Calculated properties

YScInN₃ (#156), -2.4% equibiaxial strain in (112̄0)
functional: B3LYP
calculated band gap: 2.68 eV

boron nitride (#187)
functional: LDA
lowest optical-branch frequency at the BZ center (negative for an imaginary mode): 55.29 cm-1

Zr₂SbSi₃ (#12)
functional: PET-OMat-S (machine-learned potential)
E_form: -0.54 eV/atom

InGa₅N₆ (#8)
functional: PBEsol
cell parameter a: 11.96 Å
b-axis length: 3.233 Å
unit cell dimension c: 7.719 Å
crystallographic density D_x: 6.316 g/cc
nearest-neighbor distance averaged over all atoms: 1.958 Å
conventional unit cell angle β: 105.3 °

FeCl2 (C2/m), -3% biaxial strain in the (001) plane
functional: rev-vdW-DF2
remark: not the ground state
cell parameter a: 6.027 Å
b-axis length: 3.341 Å
unit cell dimension c: 6.214 Å
crystallographic density D_x: 3.551 g/cc
nearest-neighbor distance averaged over all atoms: 2.430 Å
minimum first-shell distance around Cl: 2.430 Å
measured: unstrained FeCl2 (lawrencite, R-3m): density 3.212 g/cm³ (298 K, X-ray diffraction)

CaFe₂HfO₆ (#155)
functional: PBEsol
V/N: 10.2 A^3/atom

cubic lead magnesium tungstate
functional: GLLB-SC
calculated lowest direct bandgap: 4.519 eV

ZrGe₃O₈ (#21)
functional: PBEsol
d_max from Zr to its first coordination shell: 2.082 Å

Ti4Rh5Ni (P4/mmm)
functional: optB88-vdW
magnetization M: 0.00 μ_B/atom

ordered Mg₀.₅Zn₀.₅O (#31), +0.5% equibiaxial strain in (001)
functional: PBEsol
static dielectric constant ε_0: 7.4

Mg₂NbTe₂ (#194)
functional: PBE+D3(BJ)
remark: doubtful
density of electronic states g(E) within roughly 0.2 eV on either side of the Fermi level: 1.553 states/eV per atom

Nb3MoSi4 (Pm)
functional: MACE-MPA-0 (machine-learned potential)
lowest optical-branch frequency at the BZ center (negative for an imaginary mode): 83.15 cm-1

Pb₂AlNbO₆ (#123)
functional: PW91
direction-averaged hole mass m_h (harmonic mean): 0.454 m_0

Cu₃Zn₅O₈ (#38)
functional: MACE-MPA-0 (machine-learned potential)
G_Hill: 25.82 GPa
Young's modulus (Voigt–Reuss–Hill average): 72.38 GPa
ν_H: 0.402
longitudinal acoustic velocity (polycrystalline average): 5.348 km s⁻¹
shear sound speed (polycrystalline): 2.169 km s⁻¹
Debye temperature from elastic constants: 317.6 K

Mn₃Ru₃Sn₂ (#99)
functional: PBE
remark: doubtful: it includes the strain energy of another functional's geometry
E_form: 0.19 eV/atom

Ta₂NbP₃ (#156)
functional: LDA
density of electronic states g(E) within roughly 0.4 eV on either side of the Fermi level: 0.625 states/eV per atom